Simulation summary

## HfAsH (20-21) surface (space group P-6m2)
r2SCAN+rVV10 results
E_surf: 1.86 J/m²

## B2 ScPt (space group Pm-3m), (110) surface
PBEsol results
E_surf: 1.32 J/m²

## HfCo3Al2 (11-20) surface (space group P-3m1)
r2SCAN results
E_surf: 2.23 J/m²

## In4SbS8 (20-1) surface (space group Cm)
r2SCAN+rVV10 results
E_surf: 0.35 J/m²

## LiYbSb (101) surface (space group Pnma)
r2SCAN+rVV10 results
E_surf: 0.96 J/m²

## PON (space group I212121), (101) surface
r2SCAN+rVV10 results
E_surf: 1.53 J/m²

## ScPdP (210) surface (space group Pnma)
r2SCAN results
E_surf: 1.14 J/m²

## AgFeCl5 (001) surface (space group C2/c)
r2SCAN+rVV10 results
E_surf: 0.19 J/m²

## Nd3Bi2Se (10-13) surface (space group P-3m1)
r2SCAN+rVV10 results
E_surf: 0.80 J/m²

## Hf4O (111) surface (space group Cmce)
r2SCAN results
E_surf: 2.23 J/m²

## TiW3 (111) surface (space group Fm-3m)
r2SCAN results
E_surf: 3.34 J/m²

## strontium yttrium oxide (131) surface (space group Cmcm)
r2SCAN results
E_surf: 1.13 J/m²

## La4Se7S (121) surface (space group P1)
r2SCAN results
E_surf: 0.57 J/m²

## CdGaSbS (01-15) surface (space group R3m)
r2SCAN results
remark: may be polar
E_surf: 0.65 J/m²

## Y3IrO6 (11-23) surface (space group R-3)
r2SCAN results
remark: may be polar
E_surf: 1.48 J/m²

## Zr5Sn3Si (space group P63/mcm), (0001) surface
r2SCAN+rVV10 results
E_surf: 1.94 J/m²